Simulation summary

| Crystal | Symmetry | Case | Method | Remark | Result |
|---|---|---|---|---|---|
| rhombohedral BaTiO3 | R3m | Pb on Ti's site | r2SCAN with HSE06 band edges | such peaks were too low in GaN | photoluminescence peak energy for radiative recombination of a valence-band hole with the defect in charge state -2 1.99 eV |
| CuCl₂(001) surface | - | reaction Cu(SMe2)* + 2 Cl* → Cu vacancy + CuCl2(SMe2)(g) at a top Cu atom (originally bonded to 4 Cl), 1.67 nm² surface cell | RPBE//r2SCAN+rVV10 | not checked against measurements; a lower magnetic state may exist; a state may be metastable; its electronic state is in doubt | energy cost of releasing the etch product from the surface into the gas phase 0.09 eV |
| 4H-silicon carbide | P6₃mc | pair made of Mg on the Si site and B on the C site, 4H polytype, charge -2, spin 1/2, on the quasi-cubic site of C and the quasi-cubic site of Si, about C3v symmetry, nucleus: Si with 4 C at 1.82 to 1.91 Å, 4.95 Å from the atom with the most spin, mean of 3 alike | PBEsol on HSE06 geometries | the isotropic part lacks core polarization | isotropic hyperfine constant a(²⁹Si) -3.05 MHz; A_dip(²⁹Si) (A∥ = A_iso + 2A_dip) -0.88 MHz |
| SnF₄(001) surface | - | reaction Sn(OCH3)2* + F* + CH3OH(g) → Sn(OCH3)3* + HF(g) at a top Sn atom (originally bonded to 6 F), 1.65 nm² surface cell | HSE06-D3(BJ)//r2SCAN+rVV10 | not checked against measurements | reaction energy for uptake of the ligand 0.23 eV |
| C (carbon) | Fd3̄m | pair made of H in an interstitial position and Si on a lattice site, total magnetic moment 0 μB for q = +1 and 1 μB for q = 0, metastable configuration at q = +1 | HISS | the pair isn't bound at some charges; one vibration describes it poorly; such values missed their lab check | electron–phonon coupling strength (Huang–Rhys factor) in charge state +1, from the geometry of charge state 0 4.9; effective vibrational energy ħΩ of the charge +1 state along the +1/0 configuration coordinate 145 meV; electron–phonon coupling strength (Huang–Rhys factor) in charge state 0, from the geometry of charge state +1 19; effective vibrational energy ħΩ of the charge 0 state along the +1/0 configuration coordinate 134 meV; emission FWHM at 0 K for hole capture in charge state 0 0.19 eV |
| a-In–Ga–Zn–O with cation ratio In:Ga:Zn = 1:4:1 | - | O atom (bonded to 1 In and 2 Ga; 3.46 Å from the defect) at an O vacancy holding one H (charge -1; as H on metal; the missing O was bonded to 2 Ga and 1 Zn; nearest metals Ga at 1.3 Å, Ga at 1.7 Å, Zn at 2.1 Å, Ga at 3.0 Å and Ga at 3.5 Å) | LAK on r2SCAN geometries | such values missed their lab check; a learned potential made the glass; metals trap two of the electrons, and in HSE06 such forms are almost never as stable as charge +1 | ¹⁷O quadrupolar coupling constant C_Q 4.99 MHz |
| near-interface O vacancy in a-SiO₂/β-Ga₂O₃(2̄01) | - | 1.5 Å into the amorphous SiO2 from interface 1, total charge +1, reaction: among the atoms of Si-H-Si, a step that breaks Ga-O, O-Si and Si-H and forms Ga-O, Ga-O and O-H | HISS + transition-state theory with a kT/h prefactor | one path at one site in one model; a more direct path may be much lower; may include a change elsewhere in the stack; not checked against measurements | order of magnitude, log10(k/s⁻¹), of the forward rate with zero-point vibrational energy correction at 125 °C -28.1; order of magnitude, log10(k/s⁻¹), of the forward rate with zero-point vibrational energy correction at 400 °C -11.1; log10 of the ZPE-corrected reverse rate constant in s⁻¹ at 125 °C -6.6; log10 of the ZPE-corrected reverse rate constant in s⁻¹ at 400 °C 1.6 |
| (0001) surface of α-Al₂O₃, hydroxylated with 15.3 bridging OH per nm² | - | reaction O-H* + InEt3 → O-InEt2* + C2H6 (first ligand exchange), 1.37 nm² supercell | r2SCAN+rVV10 | - | theoretical HOMO–LUMO gap of the thin slab before reaction (including surface states) 4.97 eV; theoretical E_gap (thin slab, incl. surface states, TS) 4.23 eV; theoretical energy gap of the reacted thin slab including surface states once any gaseous product has left 4.02 eV |
| Ru₂Al₃ | I4/mmm | Rh diffusion by exchange with a vacancy, occupying the Ru lattice site, associated with a missing Ru atom | optB86b-vdW on r2SCAN geometries | not checked against measurements | impurity–vacancy binding energy (positive if attractive) 0.07 eV |
| α-quartz silicon dioxide | P3₂21 | pair made of Sn on the Si site and F on the O site, total magnetic moment 1 μB for q = 0 and 0 μB for q = -1, metastable configuration at q = 0 | HSE06 | it has rearranged away from the named sites | offset ΔQ of the potential energy curve minima for charge states 0 and -1 6.56 amu^½ Å; largest shift in atomic position between the relaxed 0 and -1 charge states 0.71 angstrom |
| vacant O site in amorphous In₂O₃ | - | simulation cell of 180 atoms, sample ID 1 | HISS + transition-state theory with r2SCAN prefactors | a learned potential made the glass; not checked against measurements; corrected for the glass's own relaxation; a lower path may be missing | log₁₀(D / cm² s⁻¹) in charge state +2 at 100 °C -16.2; log₁₀(D / cm² s⁻¹) in charge state +2 at 200 °C -12.9; log₁₀(D / cm² s⁻¹) in charge state +2 at 300 °C -10.8; log₁₀(D / cm² s⁻¹) in charge state +2 at 400 °C -9.3 |
| Ruddlesden–Popper (RP) compound Ca₄Hf₃O₁₀ | - | (001) film biaxially strained by +2%, P21/c structure, indexed on the parent RP cell with a ≤ b, single domain, clamped at constant strain, 0 K | PBEsol | not checked against measurements; the Ruddlesden-Popper cell can't hold tilts that may lower it | lowest principal static dielectric constant 20.9; second-largest eigenvalue of the total (electronic + ionic) dielectric tensor 30.8; largest principal zero-frequency dielectric constant 31.8 |
| ScAl | Pm3̄m | He bound to the Al vacancy, He adjacent to 8 Sc and 6 Al | r2SCAN | - | minimum He-Sc distance 2.87 angstrom; minimum He-Al distance 3.35 angstrom; distance from He to the nearest ideal Al lattice site (vacant) 0.00 angstrom |
| amorphous InGaZnO4 of low density (5.53 g/cm³) | - | In atom (bonded to 4 O and 1 H; to 5 O without the defect; 1.92 Å from the defect) at an O vacancy with one H 3.2 Å away (charge -1; as H on metal; the missing O was bonded to 3 In and 1 Ga; the metals nearest to the vacant site are Zn at 1.4 Å, In at 1.8 Å, In at 2.3 Å, Ga at 3.0 Å and Ga at 3.5 Å) | HSE06 on r2SCAN geometries | such values missed their lab check, which had only other elements; a learned potential made the glass; metals trap two of the electrons, and in HSE06 such forms are almost never as stable as charge +1; includes a lasting rearrangement of the glass; the sign means little, as η is near 1 | C_Q(¹¹⁵In) 248 MHz |
| Pt (platinum) | Fm3̄m | I in an interstitial position, iodine in its most stable position, adjacent to 9 Pt, with off-site displacement of host Pt | r2SCAN | run without spin, though r2SCAN would give the crystal moments | net Bader charge of iodine 0.72 e; QTAIM atomic basin volume of I 15.6 Å³ |
| amorphous In-Ga oxide (In:Ga = 2:1) | - | In atom (with a share of the trapped electrons; neighbours O at 2.10, 2.17, 2.27 and 2.37 Å; nearest metal In at 2.97 Å; 1.59 Å from the defect) at an O vacancy with one H 4.1 Å away (charge -1; as H on metal; the missing O was bonded to 1 In and 2 Ga; the metals nearest to the vacant site are In at 1.6 Å, In at 1.6 Å, In at 2.9 Å, In at 3.2 Å and Ga at 3.5 Å) | r2SCAN ΔSCF | not checked against measurements; a learned potential made the glass; metals trap two of the electrons, and in HSE06 such forms are almost never as stable as charge +1; without the cell's charged background, about 0.2 eV higher per unit of positive charge | In 3d binding energy relative to the average for indium in the defect-free film -0.31 eV |
| amorphous In-Ga-Zn oxide (In:Ga:Zn = 2:3:1) | - | In atom (bonded to 5 O; 3.65 Å from the defect) at an O vacancy (charge +2; the missing O was bonded to 2 In and 2 Ga; nearest metals Ga at 2.1 Å, In at 2.3 Å, Ga at 2.4 Å, In at 2.7 Å and Ga at 3.3 Å) | r2SCAN | not checked against measurements; a learned potential made the glass; without the cell's charged background, about 0.2 eV higher per unit of positive charge; with the core hole its sign may differ | In 1s binding energy shift in the initial-state approximation, relative to the In mean in the pristine film -0.18 eV; initial-state ΔBE(In 1s) vs. the same atom without the defect 0.14 eV |
| AlI₂ on Al/Co-terminated CoAl(110) with 6.6 preadsorbed Cl atoms/nm² | - | surface cell area 0.91 nm² | RPBE//rev-vdW-DF2 | the same calculation in rev-vdW-DF2 missed its lab check on clean surfaces; an adsorbed state may be short-lived | formation energy referenced to solid Al and gas-phase HI and H₂ -2.16 eV |
| single iron adatom at an A-type step, with its square microfacet, on Ag(111) | - | - | RPBE | the same calculation in r2SCAN+rVV10 missed its lab check on barriers | hop barrier on the terrace at the top of the step 0.075 eV; activation energy for adatom hopping along the foot of the step 0.325 eV; E_hop for descent over the step (from the upper edge) 0.448 eV; step-edge (Ehrlich–Schwoebel) barrier for interlayer hopping, descent saddle minus terrace saddle 0.381 eV; push-out barrier for step descent, from the upper edge 0.162 eV; Ehrlich–Schwöbel barrier via atomic exchange (saddle-point energy at the step minus that on the terrace) 0.094 eV |
| GaAs (gallium(III) arsenide) | - | pair made of an As vacancy and a Ga-on-As antisite defect, charge 0, spin 1/2, about C1 symmetry, nucleus: Ga with 4 Ga at 2.41 to 2.58 Å, part of the defect and with the most spin | PBEsol on HSE06 geometries | the isotropic part lacks core polarization | isotropic hf interaction constant a of ⁶⁹Ga -3.33 MHz; anisotropic part (A∥ − a_iso)/2 of the ⁶⁹Ga hyperfine interaction 57.8 MHz |
| clean hexagonal La₂O₃(0001) | - | Cl atom (bonded to 2 La of the surface) of reacted SiH2Cl2 (split into ClH2Si (on La and O) and Cl (on La)), surface concentration Γ = 0.83 nm⁻² | r2SCAN on r2SCAN+rVV10 geometries | other products may be lower; a little less sure, as it converged slowly | Cl Bader charge (core-hole state, incl. hole charge) 0.00 e; adsorbate Bader electron gain in the core-hole state (overstates charge transfer) 0.18 |
| baddeleyite-type hafnia | - | pair made of Ta on the Hf site and La on the Hf site, charge -1, spin 1/2, about C1 symmetry, nucleus: Hf with 7 O at 2.04 to 2.24 Å, 3.5 Å from the atom with the most spin | r2SCAN on HSE06 geometries | hardly checked against measurements for such a metal; the isotropic part lacks core polarization | isotropic hyperfine coupling constant of ¹⁷⁷Hf 4.42 MHz; ¹⁷⁷Hf dipolar HFC A_dip (A∥ = A_iso + 2A_dip) -0.21 MHz |
| Ga₂O₃ (amorphous) | - | O atom (bonded to 3 Ga; 2.59 Å from the defect) (the higher in coupling of 2 such) at an O vacancy holding one H (charge -1; as H on metal; the missing O was bonded to 3 Ga; nearest metals Ga at 1.9 Å, Ga at 2.0 Å, Ga at 2.2 Å, Ga at 3.0 Å and Ga at 3.2 Å) | HSE06 on r2SCAN geometries | such values missed their lab check; a learned potential made the glass; metals trap two of the electrons | ¹⁷O quadrupolar coupling constant C_Q 5.63 MHz |
| H₃O⁺-mediated In–Sb bond hydrolysis in In(OH)₂(H₂O)–SbH₂ (InSb cluster model) in aqueous solution | - | explicit solvation by 3 extra waters, 1 molar etchant, hydrolytic mechanism | ωB97M-V/SMD//B3LYP-D4 | this method missed its lab check; includes the metal's uptake of water; the metal may hold too few waters | reactant-complex free energy at 25 °C, referenced to the free reactants -43.3 kJ/mol; free energy of the intermediate with respect to the isolated reactants at 25 °C (bond unbroken, no new group on the metal center except water) 29.9 kJ/mol; free energy of the second transition state (In–Sb bond breaking) relative to the isolated reactants at 25 °C 40.9 kJ/mol; free energy of the product complex with respect to the isolated reactants at 25 °C 15.7 kJ/mol |
| Pt₂Al₃ | P3̄m1 | freestanding 0.85-nm-thick (011̄2)-oriented thin film, 12-layer slab at 300 K, current in the [011̄1̄] direction | r2SCAN | not checked against measurements | ballistic conductance per width G/W at -0.2 eV relative to the Fermi level 3.84 G₀/nm; ballistic conductance per width G/W at -0.1 eV relative to the Fermi level 3.72 G₀/nm; ballistic conductance per width G/W at +0.1 eV relative to the Fermi level 3.07 G₀/nm; ballistic conductance per width G/W at +0.2 eV relative to the Fermi level 2.62 G₀/nm |
| InAlP2 (P-4m2) with Te on 6.25% of the P sites (1.4×10²¹ cm⁻³) | - | ordered alloy, periodic array of neutral dopants, at the undoped r2SCAN lattice, no spin-orbit coupling | HSE06 on r2SCAN geometries | this method missed its lab check | m*_opt ∥ c (undoped host, rigid bands, same n) 0.365 m₀; basal-plane (⊥ c) electron conductivity mass of the pristine host under equivalent rigid-band n-type doping 0.487 m₀ |
| Ca-Si co-doped wurtzite Al₀.₆₇Sc₀.₃₃N with 2.08% Ca and 2.08% Si on the cation sites | - | stress-free, single Al₃₀Sc₁₆SiCaN₄₈ special quasirandom structure, lowest-barrier path found without constraints for polarization reversal in 48 formula units | HSE06 on r2SCAN+rVV10 geometries | not checked against measurements | barrier height for polarization switching 67.6 meV per formula unit |
| reaction Mo((CH3)3CN)2(N(CH3)2)2* → Mo((CH3)3CN)2(N(CH3)2)* + N(CH3)2* on Mo(321) precovered with 1.8 (CH3)3CN per nm² | - | surface cell area 1.67 nm² | rev-vdW-DF2 | this method missed its lab check on clean surfaces' barriers; it may split as it lands | E_a from the adsorbed reactant 0.41 eV |
| Mo diffusing along the (112̄3)[11̄00] STGB of hcp Ru | - | - | RPBE | the same calculation in r2SCAN missed its lab check | segregation energy relative to the most stable site in bulk Ru (negative = favourable) -0.30 eV |
| otherwise clean AlAs(110) surface | - | reaction Ga(CH3)2* → GaCH3* + CH3* (decomposition of an adsorbed fragment; the group's CH3 moves to a surface Al atom that is three or more bonds from its site, and its Ga atom bonds to a surface As atom that is two bonds from its site) at two bonded surface atoms (Al-CH3 and As-Ga(CH3)2), 1.36 nm² surface cell | ωB97M-V//r2SCAN+rVV10 | r2SCAN+rVV10 missed its lab check on barriers | reaction barrier 0.90 eV; barrier for the reverse reaction 0.22 eV |
| substitutional H on one Al site 4.0 Å below the Al-terminated Al₃Ti(110) surface | - | H sitting off-center within the vacancy, E_f of the vacancy included | rev-vdW-DF2 | this method missed its lab check on pure metals | substitution energy E_sub, H on Al site, μ_H = ½ μ(H₂, gas), μ_Al = μ(bulk Al) 1.96 eV |
| breaking of the Si–N bond by two molecules of aqueous HF in a Si(OH)₂F-NHSiH₃ cluster representing silicon nitride | - | explicit solvation by 3 extra waters, 1 molar etchant in preassociated form, associative channel, distinct from the lowest channel identified | PBE0-D3(BJ)/SMD//B3LYP-D4 | this method missed its lab check; ωB97M-V's Si-N barriers are far below those from measured etch rates | Gibbs free energy barrier at 25 °C (largest rise from the reactants or any preceding minimum) 47.2 kJ/mol |